First-principles data

nickel (space group R-3m)
functional: r2SCAN
bulk elastic modulus: 213 GPa
experiment: Ni (fcc, Fm-3m): bulk modulus 176 GPa (commercial purity)

CH3Cl (space group Cmc21)
functional: r²SCAN+rVV10
bulk elastic modulus: 10 GPa

AuPtSc2 (space group P4/mmm)
functional: r2SCAN
bulk elastic modulus: 132 GPa

Co4HfSc3 (space group Pmmm)
functional: r2SCAN
bulk elastic modulus: 115 GPa

Al6CuBa (space group P4/mmm)
functional: r2SCAN
bulk elastic modulus: 67 GPa

Co2Zr4N (space group Fd-3m)
functional: r2SCAN
bulk elastic modulus: 153 GPa

AlAu6Mn (space group I4/mmm)
functional: r2SCAN
bulk elastic modulus: 143 GPa

C15H11NOS2 (space group P-1)
functional: r²SCAN+rVV10
bulk elastic modulus: 11 GPa